formula & theory & remark & result \\
\hline
film of BP(100) on Sc2O3(100) & r2SCAN+rVV10 with HSE06 band edges & - & valence band lineup (BP measured from Sc2O3) 3.30 eV; conduction band lineup (BP measured from Sc2O3) -0.430 eV \\
film of As2Te3(100) on tetragonal BaTiO3(100) & r2SCAN+rVV10 with HSE06 band edges & - & valence band lineup (As2Te3 measured from BaTiO3) 2.05 eV; conduction band lineup (As2Te3 measured from BaTiO3) -0.568 eV \\
film of BeSe(110) on rhombohedral LaAlO3(11-20) & r2SCAN+rVV10 with HSE06 band edges & - & valence band lineup (BeSe measured from LaAlO3) 3.12 eV; conduction band lineup (BeSe measured from LaAlO3) 1.22 eV \\
film of Cu2ZnSiS4(010) on cubic GeTe(111) & r2SCAN+rVV10 with HSE06 band edges & - & valence band lineup (Cu2ZnSiS4 measured from GeTe) -1.31 eV; conduction band lineup (Cu2ZnSiS4 measured from GeTe) 1.11 eV \\
film of Rb2Te(111) on CaF2(111) & r2SCAN+rVV10 with HSE06 band edges & - & valence band lineup (Rb2Te measured from CaF2) 5.96 eV; conduction band lineup (Rb2Te measured from CaF2) -1.01 eV \\
P63mc GaN(10-10) on I41/a CaMoO4(101) & r2SCAN+rVV10 with HSE06 band edges & - & valence band lineup (GaN measured from CaMoO4) 2.02 eV; conduction band lineup (GaN measured from CaMoO4) 0.405 eV \\
film of HgCdTe2(100) [zincblende (110)] on HfSiO4(101) & r2SCAN+rVV10 with HSE06 band edges & - & valence band lineup (HgCdTe2 measured from HfSiO4) 2.55 eV; conduction band lineup (HgCdTe2 measured from HfSiO4) -4.31 eV \\
film of MoSe2(0001) on Al4C3(0001) & r2SCAN+rVV10 with HSE06 band edges & - & valence band lineup (MoSe2 measured from Al4C3) -0.602 eV; conduction band lineup (MoSe2 measured from Al4C3) -1.34 eV \\
film of cubic GeTe(100) on MoO3(100) & r2SCAN+rVV10 with HSE06 band edges & - & valence band lineup (GeTe measured from MoO3) 3.20 eV; conduction band lineup (GeTe measured from MoO3) 0.274 eV \\
Pnma CaZrO3(100) on I-42d CuGaSe2(110) & r2SCAN+rVV10 with HSE06 band edges & - & valence band lineup (CaZrO3 measured from CuGaSe2) -3.08 eV; conduction band lineup (CaZrO3 measured from CuGaSe2) 1.19 eV \\
P21/m HfSe3(001) on Fd-3m C(100), fit 2 & r2SCAN+rVV10 with HSE06 band edges & - & valence band lineup (HfSe3 measured from C) 0.386 eV; conduction band lineup (HfSe3 measured from C) -4.09 eV \\
film of KF(100) on LaN(100) & r2SCAN+rVV10 with HSE06 band edges & - & valence band lineup (KF measured from LaN) -5.68 eV; conduction band lineup (KF measured from LaN) 2.08 eV \\
film of IrF3(0001) on Si(111) & r2SCAN+rVV10 with HSE06 band edges & - & valence band lineup (IrF3 measured from Si) -0.936 eV; conduction band lineup (IrF3 measured from Si) 1.18 eV \\
film of PaOBr3(001) on LaOF(100) & r2SCAN+rVV10 with HSE06 band edges & - & valence band lineup (PaOBr3 measured from LaOF) -1.22 eV; conduction band lineup (PaOBr3 measured from LaOF) -4.81 eV \\
film of MgAl2C2(10-11) on CuInS2(101) & r2SCAN+rVV10 with HSE06 band edges & - & valence band lineup (MgAl2C2 measured from CuInS2) 0.709 eV; conduction band lineup (MgAl2C2 measured from CuInS2) 2.05 eV \\
film of AgAuF4(100) on BaSrTi2O6(110) [perovskite (100)] & r2SCAN+rVV10 with HSE06 band edges & - & valence band lineup (AgAuF4 measured from BaSrTi2O6) 0.256 eV; conduction band lineup (AgAuF4 measured from BaSrTi2O6) -0.749 eV \\
film of hexagonal MoTe2(0001) on MgH2(110), fit 2 & r2SCAN+rVV10 with HSE06 band edges & - & valence band lineup (MoTe2 measured from MgH2) 2.19 eV; conduction band lineup (MoTe2 measured from MgH2) -1.48 eV \\
film of GeSb2Te4(0001) on SrMg2Bi2(0001) & r2SCAN+rVV10 with HSE06 band edges & - & valence band lineup (GeSb2Te4 measured from SrMg2Bi2) -0.900 eV; conduction band lineup (GeSb2Te4 measured from SrMg2Bi2) -1.24 eV \\
film of LiO(0001) on CdGeAs2(100) & r2SCAN+rVV10 with HSE06 band edges & - & valence band lineup (LiO measured from CdGeAs2) -0.660 eV; conduction band lineup (LiO measured from CdGeAs2) 3.25 eV \\
film of MnF2(100) on BaSnO3(110) & r2SCAN+rVV10 with HSE06 band edges & - & valence band lineup (MnF2 measured from BaSnO3) 0.703 eV; conduction band lineup (MnF2 measured from BaSnO3) 2.94 eV \\
Fm-3m PbTe(110) on R-3c Al2O3(01-12), fit 3 & r2SCAN+rVV10 with HSE06 band edges & - & valence band lineup (PbTe measured from Al2O3) 3.26 eV; conduction band lineup (PbTe measured from Al2O3) -4.55 eV \\
film of SiC(110) (F-43m) on SrMg2As2(0001) & r2SCAN+rVV10 with HSE06 band edges & - & valence band lineup (SiC measured from SrMg2As2) -0.390 eV; conduction band lineup (SiC measured from SrMg2As2) -0.0242 eV \\
P63/mmc ScAl3C3(0001) on Fm-3m CaF2(111) & r2SCAN+rVV10 with HSE06 band edges & - & valence band lineup (ScAl3C3 measured from CaF2) 8.13 eV; conduction band lineup (ScAl3C3 measured from CaF2) -0.632 eV \\
film of BaAu2O4(100) on 4H SiC(10-10) & r2SCAN+rVV10 with HSE06 band edges & - & valence band lineup (BaAu2O4 measured from SiC) -0.700 eV; conduction band lineup (BaAu2O4 measured from SiC) -0.836 eV \\
R-3m KErS2(0001) on Fm-3m Mg2Sn(111) & r2SCAN+rVV10 with HSE06 band edges & 4f levels left out & valence band lineup (KErS2 measured from Mg2Sn) -1.84 eV; conduction band lineup (KErS2 measured from Mg2Sn) 1.32 eV \\
film of ZrS3(001) on Mg2Ge(110) & r2SCAN+rVV10 with HSE06 band edges & - & valence band lineup (ZrS3 measured from Mg2Ge) -1.22 eV; conduction band lineup (ZrS3 measured from Mg2Ge) 0.329 eV \\
film of GaSb(110) on SiS2(010) & r2SCAN+rVV10 with HSE06 band edges & - & valence band lineup (GaSb measured from SiS2) 2.43 eV; conduction band lineup (GaSb measured from SiS2) -0.837 eV \\
film of ZrOS(110) on CuAlSe2(110) & r2SCAN+rVV10 with HSE06 band edges & - & valence band lineup (ZrOS measured from CuAlSe2) -1.65 eV; conduction band lineup (ZrOS measured from CuAlSe2) -0.475 eV \\
film of Ag2BaSnS4(001) on NaF(100) & r2SCAN+rVV10 with HSE06 band edges & - & valence band lineup (Ag2BaSnS4 measured from NaF) 3.39 eV; conduction band lineup (Ag2BaSnS4 measured from NaF) -4.13 eV \\
film of Li3N(10-10) on AlSb(110) & r2SCAN+rVV10 with HSE06 band edges & - & valence band lineup (Li3N measured from AlSb) 0.464 eV; conduction band lineup (Li3N measured from AlSb) 0.916 eV \\
film of AlF3(01-12) on AlN(10-10) & r2SCAN+rVV10 with HSE06 band edges & - & valence band lineup (AlF3 measured from AlN) -4.44 eV; conduction band lineup (AlF3 measured from AlN) 0.661 eV \\
film of ScAl3N4(010) [wurtzite (11-20)] on GeS(100), fit 2 & r2SCAN+rVV10 with HSE06 band edges & - & valence band lineup (ScAl3N4 measured from GeS) -1.97 eV; conduction band lineup (ScAl3N4 measured from GeS) 1.38 eV \\